1. short-circuited capacitor of tetragonal P42/nmc Hf0.5Zr0.5O2(100) with Ti-terminated TiN(111) electrodes, 8 cation planes thick, ordered alloy, clamped to the polar phase's lattice, pseudocubic indices, fourfold axis in the plane along the polar phase's long axis, rock-salt TiN strained to fit the film, abrupt single-domain model, at the narrower of its two interfaces: r2SCAN+rVV10 (remark: not checked against measurements) areal density of Hf(film)–Ti(electrode) contacts 11.4 per nm², length of the shortest contact between hafnium in the film and titanium in the electrode 2.88 Å, average Hf(film)–Ti(electrode) bond length 3.22 Å